First-principles data

strontianite (strontium carbonate) in Pnma, no. 62, (001) surface plane, thickness t = 12.7 Å by DFT-PBE → surface energy σ 0.6 J m-2
ThCl4 (thorium tetrachloride) in I41/amd, no. 141, (110) surface plane, thickness t = 9.0 Å by HSE03 → calculated minimum vertical band gap 5.204 eV